Calculated properties

Ga3AsTe2Se [Cm] / r2SCAN+rVV10 and r2SCAN / elastic constant C11: 99.1 GPa / elastic constant C12: 12.6 GPa / elastic constant C13: 22.8 GPa / elastic constant C22: 95.6 GPa / elastic constant C23: 23.9 GPa / elastic constant C33: 74.4 GPa
S4 Sn1 Sr2 [#40] / r2SCAN+rVV10 and r2SCAN / position of the strongest infrared absorption band: 236 cm⁻¹ / integrated intensity of the strongest infrared absorption band: 311 km/mol / total integrated IR intensity: 2164 km/mol / highest longitudinal-optic (LO) polar mode frequency: 381 cm⁻¹
Ni1 Si1 Te1 [#29], conduction electrons / r2SCAN+SOC (remark: The undoped crystal's own electrons and holes change the coefficient by 10 μV/K or more up to 10²⁰ per cm³ at 300 K, up to 10²¹ at 600 K and up to 10²¹ at 900 K, and the second set's often at heavier doping and lower temperature too. Those values, of which some even have their sign reversed, hang on the overlap, and on giving electrons and holes the same relaxation time. r2SCAN can close a real gap. HSE06 gives these bands no gap) / Seebeck coefficient at 300 K and a carrier concentration of 1e+18 cm⁻³: 40 uV/K / Seebeck coefficient at 300 K and a carrier concentration of 1e+19 cm⁻³: 40 uV/K / Seebeck coefficient at 300 K and a carrier concentration of 1e+20 cm⁻³: 35 uV/K / Seebeck coefficient at 300 K and a carrier concentration of 1e+21 cm⁻³: -26 uV/K
As4 Be2 Ge1 Sn1 [#82] / r2SCAN / ε_∞: 11.4 / ionic part of the relative permittivity: 1.48 / refractive index: 3.37 / birefringence: 0.065 / R (below E_g): 0.294 / electronic part of the polarisability (α_el): 31.1 Å³ per formula unit
Ge1 O1 Se2 Sr1 [#19], T = 600 K / r2SCAN / κ_L: 0.63 W/(m K) / isotopically pure κ_ph: 0.63 W/(m K) / phonon thermal conductivity for a grain size of 100 nm: 0.57 W/(m K) / lattice thermal diffusivity: 0.39 mm²/s / isochoric volumetric heat capacity: 1.60 MJ/(m³ K) / mode-heat-capacity-weighted average anharmonic linewidth as a percentage of frequency: 5.3
podlesnoite (BaCa2(CO3)2F2), conduction electrons / HSE06+SOC / maximum PF/τ at 300 K: 7.8 ×10¹⁰ W/(m K² s) / maximum PF/τ at 600 K: 16 ×10¹⁰ W/(m K² s) / maximum PF/τ at 900 K: 23 ×10¹⁰ W/(m K² s)
6H-Ba3NiRu2O9, T = 600 K / r2SCAN+U / lattice contribution to the thermal conductivity parallel to a: 2.0 W/(m K) / b-direction phonon thermal conductivity k_ph: 2.0 W/(m K) / κ_L along c: 2.0 W/(m K)
Na3 O3 S1 V1 [#161], T = 300 K / r2SCAN / intragrain lattice thermal conductivity along a for a grain size of 100 nm: 1.0 W/(m K) / grain-interior phonon thermal conductivity parallel to b at 100 nm grain size: 1.0 W/(m K) / lattice thermal conductivity along the c axis within a single 100 nm grain: 1.2 W/(m K)
Rh3 Si2 Y1 [#191] / HSE06+SOC / intrinsic electron or hole concentration at 300 K: 8.4e+21 per cm³ / intrinsic electron or hole concentration at 600 K: 8.5e+21 per cm³ / intrinsic electron or hole concentration at 900 K: 8.6e+21 per cm³
Hf2 Ru3 Sb2 [#160] / r2SCAN (remark: signs depend on the cell's orientation) / e15: 0.22 C m⁻² / e22: 0.27 C m⁻² / e31: -0.15 C m⁻² / e33: 0.02 C m⁻²
Ba1 Cu1 S3 Sc1 [#63] / r2SCAN / position of the strongest infrared absorption band: 188 cm⁻¹ / integrated intensity of the strongest infrared absorption band: 1044 km/mol / total integrated IR intensity: 2947 km/mol / highest longitudinal-optic (LO) polar mode frequency: 348 cm⁻¹
S3 Sr4 Te1 [#166], T = 300 K / r2SCAN+rVV10 / force from third-order IFCs as % of that from second-order IFCs at classical thermal displacements: 18 / four-phonon share of heat-carrying phonon scattering in per cent: 8 / coherence contribution to lattice thermal conductivity in percent: 2
La2InSbO7 [Imma] / r2SCAN / average La vibrational frequency ω_av: 135 cm⁻¹ / average In vibrational frequency ω_av: 172 cm⁻¹ / average Sb vibrational frequency ω_av: 238 cm⁻¹ / average O vibrational frequency ω_av: 407 cm⁻¹
Ge1 Mg6 O8 [#225], conduction electrons / r2SCAN+SOC / Seebeck coefficient at 300 K and a carrier concentration of 1e+18 cm⁻³: -368 uV/K / Seebeck coefficient at 300 K and a carrier concentration of 1e+19 cm⁻³: -181 uV/K / Seebeck coefficient at 300 K and a carrier concentration of 1e+20 cm⁻³: -53 uV/K
Ba3MgIr2O9 [P-3m1], at 600 K / r2SCAN / phonon frequency at 50% of cumulative κ_lat (grain size 100 nm): 74 cm⁻¹ / phonon frequency at 90% of cumulative κ_lat (grain size 100 nm): 187 cm⁻¹
Bi1 Cu1 S4 Zr1 [#74] / r2SCAN / maximum phonon frequency: 339 cm⁻¹ / first moment of the normalized phonon density of states: 180 cm⁻¹ / Θ_D from the first moment of the phonon DOS: 344 K / width of the largest phonon bandgap: 0 cm⁻¹ / zero-point energy: 33.4 meV/atom / specific heat c_v at 298 K: 0.329 kJ/(kg K)